Mg5Ga2Bi in I4/mcm, No. 140; r2SCAN; shear modulus 8.9 GPa; Young modulus 24.3 GPa; transverse contraction ratio 0.37; calculated density 4.36 g/cc; bulk modulus of elasticity 29.8 GPa; elastic anisotropy (universal index) 1.6
AgH2As3O9 in P-1, No. 2; r2SCAN; shear modulus 21.2 GPa; Young modulus 54.7 GPa; transverse contraction ratio 0.29; calculated density 4.46 g/cc; bulk modulus of elasticity 40.6 GPa; elastic anisotropy (universal index) 2.7
Mn3Sn2 in Pnma, No. 62; r2SCAN; shear modulus 53.7 GPa; Young modulus 129 GPa; transverse contraction ratio 0.20; calculated density 7.24 g/cc; bulk modulus of elasticity 70.4 GPa; elastic anisotropy (universal index) 0.09
Ti2RhPt9 in P4/mmm; r2SCAN; shear modulus 102 GPa; Young modulus 270 GPa; transverse contraction ratio 0.32; calculated density 18 g/cc; bulk modulus of elasticity 254 GPa; elastic anisotropy (universal index) 0.33
La2MgBi in P4/mmm, No. 123; r2SCAN+rVV10; shear modulus 29.8 GPa; Young modulus 73.6 GPa; transverse contraction ratio 0.23; calculated density 6.74 g/cc; bulk modulus of elasticity 45.6 GPa; elastic anisotropy (universal index) 0.24
Rh2PdGa3 in P4/mmm, No. 123; r2SCAN; shear modulus 51.0 GPa; Young modulus 140 GPa; transverse contraction ratio 0.37; calculated density 10.4 g/cc; bulk modulus of elasticity 186 GPa; elastic anisotropy (universal index) 1.5
Hg6Si2O7 in C2/m, No. 12; r2SCAN; shear modulus 24.1 GPa; Young modulus 64.8 GPa; transverse contraction ratio 0.34; calculated density 8.90 g/cc; bulk modulus of elasticity 46.1 GPa; elastic anisotropy (universal index) 7.9 [measured: density 9.11 g/cm³ (edgarbaileyite, calculated from cell data, X-ray cell)]
La4Sb2N2S in C2/m, No. 12; r2SCAN+rVV10; shear modulus 23.7 GPa; Young modulus 59.4 GPa; transverse contraction ratio 0.25; calculated density 5.84 g/cc; bulk modulus of elasticity 30.8 GPa; elastic anisotropy (universal index) 4.4
AgNi2VS4 in P-42m, No. 111; r2SCAN; shear modulus 13.8 GPa; Young modulus 37.3 GPa; transverse contraction ratio 0.35; calculated density 4.05 g/cc; bulk modulus of elasticity 40.0 GPa; elastic anisotropy (universal index) 5.1
Fe2CoSn3 in Cmmm, No. 65; r2SCAN; shear modulus 48.7 GPa; Young modulus 124 GPa; transverse contraction ratio 0.28; calculated density 7.99 g/cc; bulk modulus of elasticity 92.6 GPa; elastic anisotropy (universal index) 0.35
BiGaTi2S6 in P21/m, No. 11; r2SCAN; shear modulus 25.7 GPa; Young modulus 64.3 GPa; transverse contraction ratio 0.25; calculated density 4.36 g/cc; bulk modulus of elasticity 42.3 GPa; elastic anisotropy (universal index) 0.74
K4CaU3O12 in Im-3m; r2SCAN; shear modulus 55.2 GPa; Young modulus 141 GPa; transverse contraction ratio 0.28; calculated density 5.75 g/cc; bulk modulus of elasticity 106 GPa; elastic anisotropy (universal index) 0.76